Simulation summary

second intermediate in the aqueous cleavage of the Si-N bond of Si(CH3)(NH2)2-NHSiH3 (a cluster model of SiCN) by F⁻, 3 further explicit waters, etchant at 1 mol/L, associative path; at this point: adduct / ωB97M-V/SMD//B3LYP-D4 / WBI(Si–N_leaving) 0.34 / charge of the central Si in Knizia's intrinsic atomic orbital scheme 1.71 e / q_IAO(leaving N) -0.97 e / new-bond Si–F Wiberg index 0.48